{"compound": "reaction Rh(acac)3* → Rh(CH3C(O)CHC(CH2)O)(acac)2* + H* on Rh(111) precovered with 3.8 CO per nm²", "system": "1.57 nm² cell, acac: acetylacetonate", "method": "r²SCAN+rVV10//rev-vdW-DF2", "remark": "the same calculation in rev-vdW-DF2 missed its lab check on clean surfaces' barriers; the barrier may be too high, as the path starts above the reactants' lowest state; any barrier to entering the layer is left out; the slab's lower magnetic state isn't used", "transition-state energy relative to the gas-phase reactant [eV]": -3.47}
{"compound": "Ru(CH2CHCHCH)* on O-precovered Ru(0001), 11.8 O nm⁻²", "system": "slab area 1.02 × 10⁻¹⁴ cm² per cell", "method": "RPBE//rev-vdW-DF2", "remark": "the same calculation in rev-vdW-DF2 missed its lab check on clean surfaces", "E_form (ref. Ru(s), CH4(g), H2(g)) [eV]": 6.75}